Li4Sr4As3P in Pm, at 2 GPa; r2SCAN; calculated bandgap: 1.43 eV
γ-bismuth stannate, -1% uniaxial deformation along [110]; M08-SO; calculated bandgap: 6.24 eV; vs experiment: unstrained Bi2Sn2O7 (phase not stated): optical gap = 2.79 eV (powder, direct-transition Tauc plot, UV-vis diffuse reflectance)